First-principles data

When Ir(100): cyclo[C(CH2CH3)(O)CHCCHCH]* → cyclo[C(CH2CH3)(O)CHCCCH]* + H* is calculated with harmonic transition-state theory on rev-vdW-DF2 (remark: this method missed its lab check on barriers), the log₁₀ of the forward rate constant kf (s⁻¹) at 200 °C is 9.2, the log₁₀ of the forward rate constant kf (s⁻¹) at 300 °C is 9.9, the log₁₀ of the forward rate constant kf (s⁻¹) at 400 °C is 10.4 and the log₁₀(k_−1/s⁻¹), reverse step, per site with θ = 1 for each reacting adsorbate, T = 300 °C is 8.0.